Calculated properties

hydroxylated (101) face of α-cristobalite SiO2 with 4.9 OH nm⁻² present as single silanols, band of the antisymmetric Si-O stretch of O bonded to two Si and Y (one mode per cell) at the reacting site before the step Y-O-H* + HfCl4 → Y-O-HfCl3* + HCl (earlier: YCp3 binds at O-H and loses Cp as CpH, then H2O replaces the grafted group's Cp with OH, releasing CpH (twice)), 1.6 nm² surface cell
functional: GGA-PBEsol
remark: not checked against measurements; one OH had gained or lost an atom beforehand, which the equation doesn't show
infrared intensity I_⊥ (per cell, field perpendicular to the surface plane): 12 km/mol